compound  space group  method  mass per unit volume [g/cm^3]  energy above the lowest-energy combination of other phases [meV atom⁻¹]  cohesive energy per atom [eV per atom]
RbNaTe3  Cmc21  r2SCAN+rVV10  4.59  50  2.63